- tetragonal BaFe2As2 in I4/mmm, (101) surface, 3.8 Å film: r²SCAN+rVV10 (remark: doubtful: it includes the strain energy of another functional's geometry) specific surface energy 1.36 J/m^2
- B2 AlNi in Pm-3m: LDA average DOS within approximately ±0.2 eV of the Fermi level 0.406 states/eV per atom, average vF 7.510 10⁵ m/s
- Ti3ZrSi8 in C222, V_Si× (site 1 of 3), supercell of 24 atoms: PBEsol average outward displacement of the defect's nearest neighbors -0.018 Å, largest displacement of a host atom 0.103 Å
- Al4N3As in Amm2: PBE density 3.497 g/cm^3, mean NN distance 1.991 Å, unit-cell edge length a 3.275 Å, b 6.808 Å, c-axis length 9.578 Å, mean N–neighbor distance (4 nearest neighbors) 1.987 Å
- ZrYCl2 in R3m, free-standing 2D crystal, 2-layer: r²SCAN+D3(BJ) cleaving energy 0.27 J/m^2
- Fe in Im-3m: PBE average DOS within approximately ±0.2 eV of the Fermi level 0.913 states/eV per atom, average vF 4.392 10⁵ m/s, DOS spin polarization near EF 41.01 %, largest on-site spin moment 2.062 μ_B [expt.: ordered moment = 2.22 μB (bcc, for Fe, polarised neutron diffraction)]
- ZnCdTe2 in P3m1, V_Te× (next to 1 Cd and 3 Zn), supercell of 36 atoms: LDA computed largest energy gap near the Fermi level 0.707 eV, computed electronic gap between occupied and empty levels 0.707 eV
- Hf4C3N in Pm-3m, B_C, sublattice concentration 1/12: LDA average DOS within approximately ±0.4 eV of the Fermi level 0.190 states/eV per atom
- Mg3ZnS4 in Pm-3m, neutral Zn interstitial, 32-atom cell: PBE largest displacement of a host atom 1.088 Å
- Zn2MgS2Se in P3m1: PBE total (electronic + ionic) dielectric constant 9.0
- Pt3GeSi in Cmcm, Sb substituting for Ge, 1 in 6: PBEsol average DOS within approximately ±0.4 eV of the Fermi level 0.320 states/eV per atom
- Zr3Se2S4, free-standing 2D crystal: HSE06@PBE electron affinity 4.70 eV
- vacancy-ordered double perovskite Cs2PbCl6 in Fm-3m: PBE+D3(BJ) (remark: doubtful: it includes the strain energy of another functional's geometry) ΔEf -1.52 eV atom⁻¹
- TiSnBa2O6 in P4/mmm: PBEsol Hill-averaged shear modulus GH 104.9 GPa, isotropic Young's modulus in the Voigt–Reuss–Hill (VRH) scheme 259.4 GPa, elastic stiffness constant C11 310.1 GPa, elastic stiffness constant C12 87.95 GPa, elastic stiffness constant C13 98.26 GPa, elastic stiffness constant C33 289.5 GPa
- AgCo in P-6m2: PBE (remark: without LO-TO splitting) highest phonon wavenumber at q = 0 (without LO–TO splitting) 207 1/cm
- alpha-cristobalite SiO2(0 0 1) slab in P43212, d_slab = 8.8 Å: HSE06@PBE computed band gap 5.59 eV [expt.: bulk SiO2 (amorphous, fused silica): band gap = 8.9 eV]
- TiZr, (100) film, about 8 Å thick ({11-20} on the underlying hexagonal axes), with V for the outermost Ti: RPBE vacuum work function 3.27 eV
- Mo2S3Se in P3m1, neutral S vacancy (site 2 of 3), 24-atom cell, from the pure elements: LDA E_form 3.68 eV
- Hg6Si2O7 in C2/m, Zn substituting for Hg (site 2 of 2), 1 in 12: PBEsol (remark: doubtful) computed largest energy gap near the Fermi level 1.354 eV, computed electronic gap between occupied and empty levels 1.354 eV
- Si3C2Ge in C2221: PBE cell volume per atom 13.6 Å³/atom
- graphite (C) in P63/mmc, V_C× (site 2 of 2), supercell of 48 atoms: rev-vdW-DF2 computed electronic gap between occupied and empty levels 0.000 eV
- AlW2Si3 in P4mm, Sn_Si (next to 4 Al, 1 Si and 5 W), sublattice concentration 1/12: PBE average DOS within approximately ±0.4 eV of the Fermi level 0.343 states/eV per atom
- brezinaite (Cr3S4), (0 0 1) slab, d_slab = 16.2 Å: PBEsol (remark: doubtful: it includes the strain energy of another functional's geometry) specific surface energy 1.21 J/m^2
- Sc2HfZrCo4In2 in Amm2: PBEsol average DOS within approximately ±0.4 eV of the Fermi level 0.990 states/eV per atom